r2SCAN+rVV10 with HSE06 band edges gives a NiGe (001) (Pnma)/CdTe (100) (F-43m) stack (remark: this method failed a lab check: a barrier's change between two metals on one substrate) an n-type Schottky barrier height of 0.64 eV and a p-type Schottky barrier height of 0.65 eV.
r2SCAN+rVV10 with HSE06 band edges gives monolayer Sb2Te3 on Cd(10-10) (remark: this method failed a lab check: a barrier's change between two contacts, against spectra) an n-type Schottky barrier height of -0.238 eV and a p-type Schottky barrier height of 0.972 eV.
r2SCAN+rVV10 with HSE06 band edges predicts that CuPd (110)/brookite-type TiO2 (001) has an n-type Schottky barrier height of 0.86 eV.
r2SCAN with HSE06 band edges predicts that MoN in contact with Ge (001) (remark: this method failed its lab check) has an n-type Schottky barrier height of 0.71 eV and a p-type Schottky barrier height of -0.06 eV.
r2SCAN+rVV10 with HSE06 band edges gives ML WS2 on a Hf (10-10) electrode (remark: the sheet didn't stay whole; this method failed a lab check: a barrier's change between two contacts, against spectra) an n-type Schottky barrier height of 1.221 eV and a p-type Schottky barrier height of 0.845 eV.
r2SCAN with HSE06 band edges predicts that ZrNi2Si2 in contact with F-terminated diamond (001) (remark: this method failed its lab check) has an n-type Schottky barrier height of 0.64 eV and a p-type Schottky barrier height of 4.66 eV.
r2SCAN with HSE06 band edges gives Mg2Er in contact with CdS (0001) (remark: this method failed its lab check; 4f levels left out) an n-type Schottky barrier height of -0.65 eV and a p-type Schottky barrier height of 2.81 eV.
r2SCAN with HSE06 band edges predicts that ZrSi2 in contact with Si (001), with interfacial Ba (remark: this method failed its lab check) has an n-type Schottky barrier height of 0.30 eV and a p-type Schottky barrier height of 0.82 eV.